First-principles data

formula & symmetry & system & theory & strain-induced change in total energy [meV per atom] & uniaxial stress (tension positive) [GPa] \\
\hline
gamma-Ge3N4 & Fd-3m & +2% uniaxial strain along [001], other dimensions held & Hartree-Fock & 5.818 & 9.481 \\